| Crystal | System | Functional | Remark | Enthalpy change from reactants to products at 298 K [kJ/mol] |
|---|---|---|---|---|
| the gas-phase ligand exchange Cu(iPr-amd) + Zn(C2H5)2 → Cu(C2H5) + Zn(iPr-amd)(C2H5) | iPr-amd: N,N'-diisopropylacetamidinate | PBE0-D3(BJ)//ωB97X-D3(BJ) | not checked against measurements | -35.1 |